DFT results

wurtzite InN (P63mc)
functional: DFT (PBEsol)
remark: the host's gap nearly or wholly closes in this functional
on-site force constant of In along the softest direction: 13.5 eV/Å²
middle eigenvalue of the on-site force-constant matrix of In: 14.2 eV/Å²
In self-force constant along the stiffest principal axis: 14.2 eV/Å²

wurtzite BeO (P63mc), In on Be's site, charge -1
functional: r2SCAN meta-GGA
on-site force constant of In along the softest direction: 17.2 eV/Å²
middle eigenvalue of the on-site force-constant matrix of In: 17.8 eV/Å²
In self-force constant along the stiffest principal axis: 17.8 eV/Å²

C (Fd3̄m), In_C, charge -1
functional: r2SCAN meta-GGA
onsite force constant Φ_ii of the indium atom along any direction: 47.5 eV/Å²

4H-CSi, In_Si, 4H polytype, hexagonal (h) Si site, charge -1
functional: DFT (PBEsol)
remark: from a small supercell, whose images affect the defect strongly
on-site force constant of In along the softest direction: 19.4 eV/Å²
middle eigenvalue of the on-site force-constant matrix of In: 20.0 eV/Å²
In self-force constant along the stiffest principal axis: 20.0 eV/Å²